Simulation summary

the study of adsorption in HSE06+D4 (starting from r2SCAN's structures) run on potassium sodium iron oxide K3NaFe2O8 (C2/c), (001) surface finished: adsorption energy of hydrogen from HSE06 with the D4 dispersion correction = -1.21 eV
the study of adsorption in HSE06+D4 (starting from r2SCAN's structures) run on Ni3Sn4 intermetallic (C2/m), (001) surface finished: adsorption energy of hydrogen from HSE06 with the D4 dispersion correction = -0.27 eV
the study of adsorption in HSE06+D4 (starting from r2SCAN's structures) run on niobium nitride NbN (P4/nmm), (001) surface finished: adsorption energy of hydrogen from HSE06 with the D4 dispersion correction = -0.17 eV
the study of adsorption in HSE06+D4 (starting from r2SCAN's structures) run on hafnium indium carbide Hf4In3C2 (P3m1), (0001) surface finished: adsorption energy of hydrogen from HSE06 with the D4 dispersion correction = -1.11 eV
the study of adsorption in HSE06+D4 (starting from r2SCAN's structures) run on zirconium tungsten nitride Zr15WN16 (P-6m2), (10-10) surface (remark: on one of two sides that nearly tie) finished: adsorption energy of hydrogen from HSE06 with the D4 dispersion correction = -1.10 eV, HSE06-D4 adsorption energy of H relative to that of N = 0.53 eV
the study of adsorption in HSE06+D4 (starting from r2SCAN's structures) run on beta-Mn-type Al2CMo3, (110) surface finished: adsorption energy of hydrogen from HSE06 with the D4 dispersion correction = -1.03 eV, adsorption energy of nitrogen from HSE06 with the D4 dispersion correction = -1.37 eV, HSE06-D4 adsorption energy of H relative to that of N = 0.34 eV
the study of adsorption in HSE06+D4 (starting from r2SCAN+rVV10's structures) run on barium selenide BaSe2 (C2/c), (10-1) surface, slab: large finished: adsorption energy of hydrogen from HSE06 with the D4 dispersion correction = 0.69 eV
the study of adsorption in HSE06+D4 (starting from r2SCAN's structures) run on Cu5Ge (C2/m), (001) surface finished: adsorption energy of hydrogen from HSE06 with the D4 dispersion correction = 0.23 eV, adsorption energy E_ads of CO calculated using HSE06 with the D4 dispersion correction = -0.48 eV, HSE06+D4 adsorption energy difference ΔE_H* − ΔE_CO* = 0.70 eV